DFT results

## V<sub>4</sub>SnC<sub>2</sub>P (P-6m2)
r2SCAN meta-GGA results
atomic volume: 12.2 Å3/atom

## Nb<sub>2</sub>Mn<sub>3</sub>Sn (P6<sub>3</sub>/mmc)
r2SCAN meta-GGA results
atomic volume: 16.2 Å3/atom